Simulation summary

Al2Ga2Te2SeS, sheet by PBEsol (remark: doubtful) => E$_{vac}$ − E$_{CBM}$ 4.13 eV
Li$_{2}$AgPb, (110)-oriented film, thickness ≈ 9 Å, Mg substituted for the outermost Pb by LDA => DOS within ~0.2 eV of E$_{F}$ 0.355 states/eV per atom
monoclinic Cs$_{3}$La$_{3}$Si$_{2}$I$_{4}$ (Cc) by PBEsol (remark: doubtful: it includes the strain energy of another functional's geometry) => formation energy per atom -0.95 eV atom⁻¹
trigonal TiSnSi$_{2}$O$_{8}$ (P3) by PBEsol => formation energy per atom -2.43 eV atom⁻¹
rhombohedral Zr$_{2}$CN (R$\bar{3}$m), point defect Nb$_{Zr}$, 1 of 14 replaced by PBEsol => DOS within ~0.4 eV of E$_{F}$ 0.261 states/eV per atom
orthorhombic PbO, 2D sheet, 1L by PBE+D3(BJ) => cleavage energy 0.39 J/m2
TiMoN$_{2}$, (10$\bar{1}$0)-oriented film, around 7 Å in thickness by PBE => vacuum work function 4.23 eV
cubic InAs (F$\bar{4}$3m), point defect Cu$_{i}^{0}$, 32 atoms per supercell by PBEsol => largest host-atom relaxation distance 0.044 Å
monoclinic TiMo$_{6}$(100) surface (C2/m), film 8.9 angstroms in thickness by r²SCAN => surface energy σ 3.17 J/m2
orthorhombic Hf$_{2}$TiCN$_{2}$ (Imm2) by PBE => lattice parameter a 3.177 Å, lattice constant b 4.511 Å, unit-cell edge length c 9.518 Å, calculated density 10.83 g cm⁻³, mean nearest-neighbour (NN) spacing 2.218 Å, shortest interatomic distance 2.173 Å
tetragonal SnSi$_{2}$Ge$_{3}$(100) surface (I$\bar{4}$m2), hydrogen-terminated film, 4.1 Å thick by PBE => E$_{vac}$ − E$_{CBM}$ 3.34 eV
hexagonal CaMg$_{2}$S$_{3}$O$_{12}$ (P6$_{3}$/m) by HSE06 => computed bandgap energy 7.89 eV